Simulation summary

- SrCoSi [P4/nmm]: r2SCAN lattice constant a 3.892 Å, lattice constant c 9.064 Å
- PtS [P42/mmc], V substituting for Pt, 1 in 16: r2SCAN lattice constant a 3.495 Å, lattice constant c 6.157 Å, mean distance from the doped site to its 4 nearest neighbours 2.410 Å, change in volume per atom 0.680 %
- Mo2RhNi [P4/mmm]: r2SCAN lattice constant a 2.685 Å, lattice constant c 7.621 Å, density 10.69 g/cm³, mean distance to the nearest neighbour 2.650 Å, mean distance from Ni to its 12 nearest neighbours 2.654 Å
- fcc Ir, substitutional Na impurity (NaIr), 1 out of 27: r2SCAN lattice constant a 3.848 Å, mean distance from the doped site to its 12 nearest neighbours 2.729 Å, change in volume per atom 0.262 %